Simulation summary

formula & space group & case & theory & result \\
\hline
TaPd3 & Pmmn & - & MACE-MPA-0 (machine-learned potential) & G$_H$ 75.11 GPa; Young's modulus E in the Hill approximation 200.3 GPa; VRH Poisson's ratio 0.333; isotropic aggregate V$_P$ 4.740 km/s; speed of sound (shear waves, polycrystal) 2.369 km/s; Debye temperature Θ$_D$ from the average sound velocity 317.2 K \\
SrCuAgSiSSe$_3$ & P1 & - & MACE-MPA-0 (machine-learned potential) & G$_H$ 17.27 GPa; Young's modulus E in the Hill approximation 45.25 GPa; VRH Poisson's ratio 0.310; isotropic aggregate V$_P$ 3.555 km/s; speed of sound (shear waves, polycrystal) 1.867 km/s; Debye temperature Θ$_D$ from the average sound velocity 217.7 K \\
WMoIrAl & Pmmm & - & PET-OMat-S (machine-learned potential) & G$_H$ 95.28 GPa; Young's modulus E in the Hill approximation 253.0 GPa; VRH Poisson's ratio 0.328; isotropic aggregate V$_P$ 5.205 km/s; speed of sound (shear waves, polycrystal) 2.634 km/s; Debye temperature Θ$_D$ from the average sound velocity 355.8 K \\
CsBa2O6I & R3 & - & SevenNet-0 (machine-learned potential) & G$_H$ 18.24 GPa; Young's modulus E in the Hill approximation 48.29 GPa; elastic stiffness constant C$_{11}$ 73.66 GPa; elastic stiffness constant C$_{12}$ 31.29 GPa; elastic stiffness constant C$_{13}$ 31.33 GPa; elastic stiffness constant C$_{33}$ 74.95 GPa \\
NiTaP$_2$ & P6$_3$/mmc & - & SevenNet-l3i5 (machine-learned potential) & G$_H$ 84.82 GPa; Young's modulus E in the Hill approximation 221.1 GPa; elastic stiffness constant C$_{11}$ 252.2 GPa; elastic stiffness constant C$_{12}$ 118.0 GPa; elastic stiffness constant C$_{13}$ 162.4 GPa; elastic stiffness constant C$_{33}$ 343.3 GPa \\
CuGaSeTe & Cc & - & PET-OMat-S (machine-learned potential) & G$_H$ 24.58 GPa; Young's modulus E in the Hill approximation 63.83 GPa; VRH Poisson's ratio 0.298; isotropic aggregate V$_P$ 3.917 km/s; speed of sound (shear waves, polycrystal) 2.099 km/s; Debye temperature Θ$_D$ from the average sound velocity 237.8 K \\
NbSi$_4$C$_5$ & P3m1 & - & PET-OMat-S (machine-learned potential) & G$_H$ 106.7 GPa; Young's modulus E in the Hill approximation 271.3 GPa; elastic stiffness constant C$_{11}$ 400.3 GPa; elastic stiffness constant C$_{12}$ 90.16 GPa; elastic stiffness constant C$_{13}$ 87.42 GPa; elastic stiffness constant C$_{33}$ 447.9 GPa \\
Ba3GeN & Pm-3m & - & PET-OMAD-S (machine-learned potential) & G$_H$ 16.76 GPa; Young's modulus E in the Hill approximation 43.18 GPa; elastic stiffness constant C$_{11}$ 54.05 GPa; elastic stiffness constant C$_{12}$ 24.02 GPa; elastic stiffness constant C$_{44}$ 18.03 GPa; VRH Poisson's ratio 0.288 \\
MgHgZn3S5 & R3m & - & PET-MAD-S 1.6 (machine-learned potential) & G$_H$ 25.05 GPa; Young's modulus E in the Hill approximation 66.73 GPa; elastic stiffness constant C$_{11}$ 103.0 GPa; elastic stiffness constant C$_{12}$ 47.09 GPa; elastic stiffness constant C$_{13}$ 42.88 GPa; elastic stiffness constant C$_{33}$ 125.4 GPa \\
CaPb$_2$Br$_6$ & C2/m & - & vdW-DF-C09 & G$_H$ 9.61 GPa; Young's modulus E in the Hill approximation 25.67 GPa; VRH Poisson's ratio 0.335 \\
PtZn3 & P4/mmm & - & PET-OMat-S (machine-learned potential) & G$_H$ 20.76 GPa; Young's modulus E in the Hill approximation 58.00 GPa; elastic stiffness constant C$_{11}$ 156.5 GPa; elastic stiffness constant C$_{12}$ 67.45 GPa; elastic stiffness constant C$_{13}$ 95.25 GPa; elastic stiffness constant C$_{33}$ 89.17 GPa \\
FeZn2Cu & P4/mmm & - & PET-OMat-S (machine-learned potential) & G$_H$ 41.87 GPa; Young's modulus E in the Hill approximation 111.9 GPa; elastic stiffness constant C$_{11}$ 211.5 GPa; elastic stiffness constant C$_{12}$ 32.47 GPa; elastic stiffness constant C$_{13}$ 101.3 GPa; elastic stiffness constant C$_{33}$ 135.8 GPa \\
CsNa$_2$SbSe$_4$ & I$\bar{4}$2m & - & PET-OMat-S (machine-learned potential) & G$_H$ 5.86 GPa; Young's modulus E in the Hill approximation 15.65 GPa; elastic stiffness constant C$_{11}$ 32.54 GPa; elastic stiffness constant C$_{12}$ 15.66 GPa; elastic stiffness constant C$_{13}$ 10.01 GPa; elastic stiffness constant C$_{33}$ 16.76 GPa \\
TiCuGeSi & P4/nmm & - & SevenNet-l3i5 (machine-learned potential) & G$_H$ 56.76 GPa; Young's modulus E in the Hill approximation 148.6 GPa; elastic stiffness constant C$_{11}$ 183.8 GPa; elastic stiffness constant C$_{12}$ 98.32 GPa; elastic stiffness constant C$_{13}$ 103.3 GPa; elastic stiffness constant C$_{33}$ 190.2 GPa \\
Mg3BN3 & P4/mmm & at 5 GPa & DFT-r2SCAN & G$_H$ 57.27 GPa; Young's modulus E in the Hill approximation 152.0 GPa; elastic stiffness constant C$_{11}$ 333.3 GPa; elastic stiffness constant C$_{12}$ 35.72 GPa; elastic stiffness constant C$_{13}$ 64.30 GPa \\
Na$_2$Li$_2$SrP$_2$ & R$\bar{3}$m & - & PET-OMAD-S (machine-learned potential) & G$_H$ 27.69 GPa; Young's modulus E in the Hill approximation 65.66 GPa; elastic stiffness constant C$_{11}$ 83.17 GPa; elastic stiffness constant C$_{12}$ 16.16 GPa; elastic stiffness constant C$_{13}$ 17.88 GPa; elastic stiffness constant C$_{33}$ 50.49 GPa \\
MgPb$_3$SnS$_5$ & R3m & - & PET-OMAD-S (machine-learned potential) & G$_H$ 28.48 GPa; Young's modulus E in the Hill approximation 73.39 GPa; elastic stiffness constant C$_{11}$ 87.02 GPa; elastic stiffness constant C$_{12}$ 34.75 GPa; elastic stiffness constant C$_{13}$ 46.91 GPa; elastic stiffness constant C$_{33}$ 91.42 GPa \\
ZrV$_2$C$_2$ & R$\bar{3}$m & - & MACE-MPA-0 (machine-learned potential) & G$_H$ 66.70 GPa; Young's modulus E in the Hill approximation 179.0 GPa; elastic stiffness constant C$_{11}$ 335.8 GPa; elastic stiffness constant C$_{12}$ 91.41 GPa; elastic stiffness constant C$_{13}$ 132.5 GPa; elastic stiffness constant C$_{33}$ 317.6 GPa \\
LiAgGa$_2$Se$_4$ & I$\bar{4}$2m & - & DFT-PBEsol & G$_H$ 18.24 GPa; Young's modulus E in the Hill approximation 48.68 GPa; elastic stiffness constant C$_{11}$ 64.24 GPa; elastic stiffness constant C$_{12}$ 46.08 GPa; elastic stiffness constant C$_{13}$ 38.29 GPa \\
La$_4$Lu$_2$O$_9$ & P3m1 & - & DFT-PBEsol & G$_H$ 33.06 GPa; Young's modulus E in the Hill approximation 91.52 GPa; elastic stiffness constant C$_{11}$ 214.9 GPa; elastic stiffness constant C$_{12}$ 148.2 GPa; elastic stiffness constant C$_{13}$ 90.43 GPa \\
GaAlBi$_2$ & I$\bar{4}$2d & - & PET-MAD-S 1.6 (machine-learned potential) & G$_H$ 23.48 GPa; Young's modulus E in the Hill approximation 59.73 GPa; elastic stiffness constant C$_{11}$ 64.30 GPa; elastic stiffness constant C$_{12}$ 33.62 GPa; elastic stiffness constant C$_{13}$ 33.34 GPa; elastic stiffness constant C$_{33}$ 63.57 GPa \\
SrS$_2$O$_6$ & R3 & - & rVV10 & G$_H$ 4.37 GPa; Young's modulus E in the Hill approximation 11.49 GPa; elastic stiffness constant C$_{11}$ 29.92 GPa; elastic stiffness constant C$_{12}$ 19.10 GPa; elastic stiffness constant C$_{13}$ -1.38 GPa; elastic stiffness constant C$_{33}$ 15.34 GPa \\
Ca3LaY3O9 & R3 & - & DFT-PBEsol & G$_H$ 37.70 GPa; Young's modulus E in the Hill approximation 101.7 GPa; elastic stiffness constant C$_{11}$ 195.6 GPa; elastic stiffness constant C$_{12}$ 90.78 GPa; elastic stiffness constant C$_{13}$ 57.40 GPa \\
CsAgTe & P-6m2 & - & PET-OMAD-S (machine-learned potential) & G$_H$ 13.75 GPa; Young's modulus E in the Hill approximation 34.76 GPa; elastic stiffness constant C$_{11}$ 60.80 GPa; elastic stiffness constant C$_{12}$ 26.92 GPa; elastic stiffness constant C$_{13}$ 9.30 GPa; elastic stiffness constant C$_{33}$ 29.77 GPa \\
RbNaMg$_2$As$_2$ & P4mm & - & PET-OMat-S (machine-learned potential) & G$_H$ 12.23 GPa; Young's modulus E in the Hill approximation 29.88 GPa; elastic stiffness constant C$_{11}$ 61.44 GPa; elastic stiffness constant C$_{12}$ 6.13 GPa; elastic stiffness constant C$_{13}$ 11.81 GPa; elastic stiffness constant C$_{33}$ 14.21 GPa \\
CuPdAu$_7$ & P312 & - & PET-OMat-S (machine-learned potential) & G$_H$ 17.47 GPa; Young's modulus E in the Hill approximation 50.31 GPa; highest Γ-point phonon frequency of the simulation cell 160.1 1/cm; enthalpy of mixing ΔH$_{mix}$ from the P$\bar{3}$1m end members Pd$_2$Au$_7$ and Cu$_2$Au$_7$ -6.625 meV atom⁻¹; VRH Poisson's ratio 0.440; isotropic aggregate V$_P$ 3.110 km/s \\
KLaTi$_2$O$_6$ & P4/mmm & - & DFT-PBEsol & G$_H$ 107.2 GPa; Young's modulus E in the Hill approximation 271.0 GPa; elastic stiffness constant C$_{11}$ 336.5 GPa; elastic stiffness constant C$_{12}$ 98.17 GPa; elastic stiffness constant C$_{13}$ 125.0 GPa \\
Sn$_2$GeSi & Pmm2 & - & PET-OMat-S (machine-learned potential) & G$_H$ 28.42 GPa; Young's modulus E in the Hill approximation 71.18 GPa; VRH Poisson's ratio 0.252; Vickers hardness predicted by an empirical model 4.291 GPa; isotropic aggregate V$_P$ 4.200 km/s; speed of sound (shear waves, polycrystal) 2.417 km/s \\
In5AlAs3Bi3 & P3m1 & - & DFT-PBEsol & G$_H$ 17.21 GPa; Young's modulus E in the Hill approximation 45.77 GPa; elastic stiffness constant C$_{11}$ 70.01 GPa; elastic stiffness constant C$_{12}$ 35.83 GPa; elastic stiffness constant C$_{13}$ 28.16 GPa; elastic stiffness constant C$_{33}$ 77.78 GPa \\
MgAgGaSe$_2$S & P1 & - & DFT-PBEsol & G$_H$ 16.22 GPa; Young's modulus E in the Hill approximation 44.46 GPa; highest Γ-point phonon frequency of the simulation cell 373.2 1/cm; enthalpy of mixing ΔH$_{mix}$ from the Cm end members MgAgGaSe$_3$ and MgAgGaS$_3$ -4.531 meV atom⁻¹; VRH Poisson's ratio 0.371; isotropic aggregate V$_P$ 4.160 km/s \\
Ga$_2$Al$_2$As$_3$Sb & Fmm2 & - & GFN1-xTB (tight binding) & G$_H$ 24.28 GPa; Young's modulus E in the Hill approximation 64.35 GPa; VRH Poisson's ratio 0.325; Vickers hardness predicted by an empirical model 3.667 GPa; isotropic aggregate V$_P$ 4.467 km/s; speed of sound (shear waves, polycrystal) 2.274 km/s \\
Y$_2$TaNbSe$_8$ & C2 & - & PET-OMAD-S (machine-learned potential) & G$_H$ 27.00 GPa; Young's modulus E in the Hill approximation 71.12 GPa; VRH Poisson's ratio 0.317; isotropic aggregate V$_P$ 4.005 km/s; speed of sound (shear waves, polycrystal) 2.072 km/s; Debye temperature Θ$_D$ from the average sound velocity 239.9 K \\